Computed values

formula & symmetry & theory & remark & bulk modulus K [GPa] \\
\hline
TaW$_5$ & Cmmm & MACE-MPA-0 (machine-learned potential) & - & 348 \\
MgGa3 & Pm-3m & r2SCAN meta-GGA & - & 56 \\
HfZrMo2N4 & Cm & PET-OMat-S (machine-learned potential) & - & 280 \\
Mg$_5$Cd$_3$ & Pmm2 & PET-MAD-S 1.6 (machine-learned potential) & - & 46 \\
MnCa$_3$O$_4$ & P4/mmm & SevenNet-l3i5 (machine-learned potential) & not the ground state & 111 \\
SnNi & Pm-3m & DFT-LDA & - & 148 \\
MgPbSSe & Pmm2 & MACE-MPA-0 (machine-learned potential) & - & 36 \\
Mg$_2$SbI & R3m & PBE+D3(BJ) & - & 23 \\